First-principles data

Compound	Space group	Case	experiment	Method	Energy of formation [eV/atom]
table salt	P4₂/mnm, #136	-	NaCl (Fm-3m): formation enthalpy -411.15 kJ/mol (298.15 K)	r²SCAN	-1.98
La2MgReO6	R-3	-	-	r²SCAN	-2.98
MnLi₂O₂	C2, #5	-	-	r2SCAN+rVV10	-1.97
LiBi3O4Cl2	Amm2	-	-	r2SCANh	-1.52
Co4S5	I-4	-	-	r²SCAN	-0.35
CrGdF₆	Fm3̄m, #225	-	-	r2SCAN+U	-3.67
Mo₂SrKO₆	I4̄m2, #119	-	-	r2SCAN+U	-2.38
Li2BeF4	I-42m	-	Li2BeF4 (R-3): formation enthalpy -2274 kJ/mol (298 K)	r2SCANh	-3.30
NiTa2O6	Immm	no spin	-	PBE	-2.29
Ir₃CrB	P6₃/mmc, #194	-	-	r²SCAN	-0.01
Cu₇Na₂S₆	P3m1, #156	-	-	r²SCAN	-0.46
TlI	I4/m	-	TlI (Cmcm): formation enthalpy -123.8 kJ/mol (298 K)	r2SCAN+rVV10	-0.61